Simulation summary

[r²SCAN] Mn2Ir2Co2GaSi (space group P-4m2, #115), In incorporated on the Ga sublattice, 1 in 4: DOS near EF (about ±0.4 eV) = 0.391 states/eV per atom, spin polarization near EF = 51.02 %, net spin magnetic moment per cell = 36.65 Bohr magnetons, largest local magnetic moment (spin contribution) = 3.582 Bohr magnetons
[HSEsol] Rh5Ga2Ge (space group Pbam, #55), neutral Ge antisite on the Ga site, 32-atom cell: DOS near EF (about ±0.4 eV) = 0.377 states/eV per atom